Simulation summary

Crystal  Space group  Case  Functional  Remark  Result
gas-phase reaction SiH3(NH2) → SiH2(NH2) + H  -  -  ωB97M(2)//PBE0-D3(BJ)  -  bond dissociation enthalpy (BDE) at 298 K 381.4 kJ/mol
alpha-quartz SiO2  P3221  Y on Si's site, charge 0, spin 1/2, about C1 symmetry, nucleus: O with 1 Si at 1.67 Å and 1 Y at 2.59 Å, with the most spin  PBEsol on HSE06 geometries  -  ¹⁷O Fermi contact term -24.1 MHz; b(¹⁷O) in A∥ = a + 2b -107 MHz; electric quadrupole interaction constant eQV_zz/h of O-17 -11.6 MHz; ∫(ρ↑ − ρ↓) dV over the atom's Voronoi cell 0.734 electrons
the reaction AlH3Cl* → AlH2Cl* + H* on Al/Co-terminated CoAl(110)  -  -  optB88-vdW//rev-vdW-DF2  the same calculation in rev-vdW-DF2 missed its lab check; the barrier may be too low, as DFT didn't follow the whole path  reaction barrier measured from the adsorbed reactant 0.05 eV
gaseous Al(OMe)3  -  name: trimethoxoaluminium  ωB97M-V without VV10//ωB97X-D3(BJ)  not checked against measurements  orientationally averaged static electronic polarizability 10.8 Å^3